Simulation summary

Task: estimate the PET-OMat-S (machine-learned potential) result for ScTaAl4 in F-43m.
Answer: bulk modulus 116 GPa

Q: What does hybrid DFT (HSE06) give for KBr2 in C2/m (+3% (100) biaxial strain)?
A: The computed band gap is 3.4 eV.

Task: estimate the DFT (r2SCAN) result for NbRu7 in Fmm2.
Answer: density 11.89 g/cm³, mean distance to the nearest neighbour 2.648 Å, lattice constant a 5.481 Å, lattice constant b 8.657 Å, lattice constant c 9.424 Å and mean distance from the Nb site to its 12 nearest neighbours 2.711 Å

Q: What does hybrid DFT (HSE06) give for Mn2RhB2 in Cmmm (+3% shear, axes [010] and [001])?
A: The computed band gap is 0.0 eV.

Task: estimate the DFT (PBEsol) result for chalcopyrite silver thiogallate in I-42d (-3% (110) biaxial strain).
Answer: energy relative to the unstrained cell 13.43 meV/atom and mean in-plane stress, positive in tension -3.395 GPa

Q: What does hybrid DFT (HSE06) give for CdPbBr6 in R-3?
A: The bulk modulus is 17 GPa.

Task: estimate the rVV10 result for V4Te7Se in P3m1.
Answer: net magnetic moment 0.4 μB/atom

Task: estimate the EAM (force field) result for ZrAuAg2 in I-4m2 (remark: doubtful: it relaxed to a cell whose proportions differ from the given one's by over 8%).
Answer: shear modulus (Hill average) 23.94 GPa, Young's modulus (Hill average) 67.24 GPa, elastic constant C11 130.8 GPa, elastic constant C12 99.17 GPa, elastic constant C13 119.2 GPa and elastic constant C33 142.6 GPa

Q: What does DFT (PBEsol) give for Zr2N in P4_2/mnm?
A: The lowest optical phonon at the zone centre (negative if imaginary) is 51.91 cm⁻¹.

Task: estimate the DFT (PBEsol) result for LaHfAu2Ga2 in P-6m2.
Answer: bulk modulus 108 GPa

Task: estimate the SevenNet-l3i5 (machine-learned potential) result for SnGeSi in P3m1 (-1% (0001) biaxial strain) (remark: without LO-TO splitting).
Answer: highest zone-center phonon frequency 401 cm-1

Q: What does Stillinger-Weber (force field) give for Cd5Se4Te in R3m (remark: without LO-TO splitting)?
A: The highest zone-center phonon frequency is 254 cm-1.

Q: What does PET-MAD-S 1.6 (machine-learned potential) give for ZrPtGa in P6_3/mmc (+1.5% axial strain along [11-20] at fixed cross-section)?
A: The energy relative to the unstrained cell is 3.168 meV/atom and the uniaxial stress, positive in tension is 3.871 GPa.

Task: estimate the DFT (PBEsol) result for KTl2InBr4 in P2/m (remark: without LO-TO splitting).
Answer: highest zone-center phonon frequency 118 cm-1

Q: What does MACE-MPA-0 (machine-learned potential) give for indium niobate (InNbO4) in F-43m?
A: The formation energy is -2.2 eV/atom.

Task: estimate the DFT (PBEsol) result for Pb2SiGe3 in Cm (under 4 GPa pressure).
Answer: lowest optical phonon at the zone centre (negative if imaginary) 30.08 cm⁻¹

Task: estimate the DFT (r2SCAN) result for CuAl3Ga2O8 in Imm2.
Answer: highest zone-centre vibration of the computed cell 777.5 cm⁻¹ and energy of mixing from CuGa5O8 and CuAl5O8 in the F-43m structure 25.60 meV/atom

Q: What does SevenNet-0 (machine-learned potential) give for Ba2V2Se2OF2 in I4/mmm (under uniaxial strain of +1.5% in the [100] direction) (remark: not the ground state; without LO-TO splitting)?
A: The highest zone-center phonon frequency is 231 cm-1.

Q: What does r2SCAN+D4 give for Rb2Ca2SbBi in P4mm (under uniaxial strain of +1.5% in the [100] direction)?
A: The volume is 42 Å³/atom.

Q: What does DFT (r2SCAN) give for Zr2VMo in Fm-3m (remark: not the ground state)?
A: The volume is 19 Å³/atom.

Task: estimate the DFT (r2SCAN) result for Ba3B2Sn3O12 in P-62m.
Answer: static dielectric constant 13

Task: estimate the DFT (LDA) result for barium oxide (BaO) in P6_3/mmc.
Answer: volume 23 Å³/atom

Task: estimate the hybrid DFT (HSE06) result for NaSbSe2 in R3m.
Answer: computed band gap 0.9 eV
Experiment gives NaSbSe2 (Fm-3m) a band gap of 1.3 eV (298 K, approximate).

Q: What does PET-OMAD-S (machine-learned potential) give for HfTiGaC in P-3m1?
A: The lowest optical phonon at the zone centre (negative if imaginary) is 70.11 cm⁻¹.

Q: What does DFT (r2SCAN) give for CsRbCaH4 in I4mm?
A: The volume is 22 Å³/atom.

Task: estimate the DFT (r2SCAN) result for Na2MgZnAs2 in P-4m2.
Answer: volume 22 Å³/atom

Task: estimate the DFT (r2SCAN) result for chalcopyrite zinc tin antimonide ((001) biaxial strain, ε_∥ = +3.6%, ε_⊥ = 0) (remark: without LO-TO splitting).
Answer: highest zone-center phonon frequency 176 cm-1

Task: estimate the DFT (LDA) result for BSeF in P3m1 (remark: doubtful).
Answer: hole mass (harmonic mean over directions) 0.335 m_e

Task: estimate the DFT (PBEsol) result for VWCN in Pm (constrained to the TaWCN lattice).
Answer: mean distance to the nearest neighbour 2.192 Å and mean distance from the V site to its 6 nearest neighbours 2.201 Å

Task: estimate the MS1 result for MoAl5 in R-3c.
Answer: density of states within about 0.4 eV of the Fermi level 0.273 states/eV per atom

Task: estimate the HISS result for MnGa in Pm-3m.
Answer: computed band gap 0.0 eV

Q: What does hybrid DFT (HSE06) give for Co5NiPt3 in P31m?
A: The density of states within about 0.4 eV of the Fermi level is 0.337 states/eV per atom, the spin polarisation near the Fermi level is -16.30 % and the largest spin moment on one atom is 2.291 μB.